Calculated properties

Within DFT (r2SCAN), tetragonal YAgOSe (P4/nmm, No. 129) is found to have a mean Bader atomic volume of silver of 18.2 Å^3, a mean Bader atomic volume of yttrium of 13.8 Å^3, a mean Bader atomic volume of oxygen of 12.9 Å^3 and a mean Bader atomic volume of selenium of 28.2 Å^3.
Within DFT (r2SCAN), orthorhombic Mo2RuB2 (Pnnm, No. 58) is found to have an imaginary part of the interband dielectric function at 0.5 eV of 98, an imaginary part of the interband dielectric function at 0.75 eV of 71, an imaginary part of the interband dielectric function at 1 eV of 57, an imaginary part of the interband dielectric function at 1.25 eV of 43, an imaginary part of the interband dielectric function at 1.5 eV of 37 and an imaginary part of the interband dielectric function at 2 eV of 33.
Within DFT (r2SCAN), monoclinic Sr6Pd2N (P21/c, No. 14) is found to have a strontium 4d density of states at the Fermi energy per eV per strontium atom of 0.43, a palladium 4d density of states at the Fermi energy per eV per palladium atom of 0.061 and a nitrogen 2p density of states at the Fermi energy per eV per nitrogen atom of 0.26.
Within DFT (r2SCAN), orthorhombic Pd8Bi2P (Immm, No. 71) is found to have a 4d-projected electron count per Pd site in the occupied bands of 9.3, an occupied Pd 4d band centre relative to EF of -2.94 eV, a 6s-projected electron count per Bi site in the occupied bands of 1.7, an occupied Bi 6s band centre relative to EF of -11.50 eV, a 6p-projected electron count per Bi site in the occupied bands of 3.2 and an occupied Bi 6p band centre relative to EF of -4.14 eV.
vacancy-ordered double perovskite Cs2NbCl6 was studied in r2SCAN+rVV10 shifted to the HSE06 gap, where its α_direct at λ = 589 nm equals 0.00 per μm and its theoretical maximum power conversion efficiency of a 0.5 μm thick solar cell from direct absorption equals 7.8 %.
Within r2SCAN+rVV10 shifted to the HSE06 gap, monoclinic C6H4PbS2 (P21/c, No. 14) is found to have a calculated absorption edge offset above Eg of 0.36 eV, an absorption threshold for vertical transitions at α = 10 μm⁻¹ of 3.12 eV, an α_direct at λ = 589 nm of 0.32 per μm and a theoretical maximum power conversion efficiency of a 0.5 μm thick solar cell from direct absorption of 15.1 %.
Ca2MgPt2Al3 (Cm) was studied in DFT (r2SCAN), where its Re εr at 633 nm wavelength equals -7.2 and its imaginary part of the relative permittivity at 633 nm equals 9.6.
orthorhombic La2CuAu3 (Pmm2, No. 25) was studied in DFT (r2SCAN), where its unscreened plasma frequency equals 4.54 eV, its vF,rms equals 5.38 ×10⁵ m/s, its resistivity–mean free path product (ρλ) equals 13.9 ×10⁻¹⁶ Ω m², its minimum plasma frequency equals 3.90 eV, its plasma frequency along the direction where it is highest equals 4.89 eV and its figure of merit ρλ along the optimal transport axis equals 12.4 ×10⁻¹⁶ Ω m².
Within DFT (r2SCAN), rhombohedral CsPd2Hg (R-3m, No. 166) is found to have a Re εr at 633 nm wavelength of -0.73 and an imaginary part of the relative permittivity at 633 nm of 7.3.
trigonal SrSnTeO6 (P312, No. 149) was studied in r2SCAN shifted to the HSE06 gap, where its absorption threshold for vertical transitions at α = 1 μm⁻¹ equals 5.16 eV, its calculated absorption edge offset above Eg equals 0.57 eV, its absorption threshold for vertical transitions at α = 10 μm⁻¹ equals 5.62 eV, its α_direct at λ = 589 nm equals 0.00 per μm and its theoretical maximum power conversion efficiency of a 0.5 μm thick solar cell from direct absorption equals 0.0 %.
Within DFT (r2SCAN), ZnSnTeO6 (P321) is found to have a 3d-projected electron count per Zn site in the occupied bands of 10, a VBM-referenced center of mass of the occupied Zn 3d partial DOS of -3.72 eV, a 5s-projected electron count per Sn site in the occupied bands of 0.6, a VBM-referenced center of mass of the occupied Sn 5s partial DOS of -6.56 eV, a 5p-projected electron count per Sn site in the occupied bands of 0.9 and a VBM-referenced center of mass of the occupied Sn 5p partial DOS of -4.00 eV.
Within DFT (r2SCAN), ScZrPd (Cmcm) is found to have a principal component of the electric field gradient at the scandium site of -0.45 ×10²¹ V/m², an asymmetry parameter of the electric field gradient at Sc of 0.19, a magnitude of e²qQ/h at the Sc site of 2.40 MHz, a highest Sc NQR frequency of 0.512 MHz, a principal component of the electric field gradient at the zirconium site of 8.26 ×10²¹ V/m² and an asymmetry parameter of the electric field gradient at Zr of 0.36.
KSnO2 (P-1) was studied in r2SCAN shifted to the HSE06 gap, where its real part of the refractive index at 589 nm with the electric field 32° off the b axis equals 1.93, its index of refraction at 589 nm for light polarized 38° from the c-axis equals 1.98 and its refractive index at 589 nm normal to the bc plane equals 2.02.
BaYMn4P4 (P4/mmm) was studied in DFT (r2SCAN) (remark: metallic, and in good metals electrons carry most of the heat), where its Pugh ratio (K/G) equals 1.46, its longitudinal wave velocity equals 4.81 km s⁻¹, its transverse acoustic velocity equals 2.88 km s⁻¹, its average sound velocity equals 3.18 km s⁻¹, its Debye temperature θD equals 359 K and its minimum phonon thermal conductivity equals 0.84 W m⁻¹ K⁻¹.
Within DFT (r2SCAN), orthorhombic MgAu5Zn2 (Fmm2, No. 42) is found to have a maximum ρλ over the transport axes of 11.2 ×10⁻¹⁶ Ω m².
monoclinic Tl3Sm2HoTe6 (C2/m, No. 12) was studied in r2SCAN+rVV10, where its me* equals 0.59 mₑ.
HfZr3Fe8 (R3m) was studied in DFT (r2SCAN), where its volume equals 15 Å3/atom.
tetragonal Mn2PtAl (I-4m2, No. 119) was studied in DFT (r2SCAN), where its logarithmic volume derivative of the magnetic moment equals 0.71 and its K equals 134 GPa.
triclinic Tl2CoMnCl6 (P-1, No. 2) was studied in r2SCAN+U, where its principal component of the electric field gradient at the thallium site equals -2.19 ×10²¹ V/m², its asymmetry parameter of the electric field gradient at Tl equals 0.38, its principal component of the electric field gradient at the cobalt site equals 7.82 ×10²¹ V/m², its asymmetry parameter of the electric field gradient at Co equals 0.02, its magnitude of e²qQ/h at the Co site equals 79.4 MHz and its highest Co NQR frequency equals 17.0 MHz.
Pd3Pt2Sb (Cmmm) was studied in DFT (r2SCAN), where its volume equals 16 Å3/atom.
Mg2Ag7 (Cmcm) was studied in DFT (r2SCAN), where its density of states at the Fermi level equals 0.25 per eV per atom.
tetragonal WAl14 (P42/mnm, No. 136) was studied in DFT (r2SCAN), where its tungsten 5d density of states at the Fermi energy per eV per tungsten atom equals 0.95 and its aluminum 3p density of states at the Fermi energy per eV per aluminum atom equals 0.25.
Within DFT (r2SCAN), tetragonal LaGd(PO4)2 (I-4m2, No. 119) is found to have a net magnetic moment μ of 0.6 Bohr magnetons per atom.
Within DFT (r2SCAN), orthorhombic ScCr2B6 (Immm, No. 71) is found to have a maximum ρλ over the transport axes of 23.3 ×10⁻¹⁶ Ω m².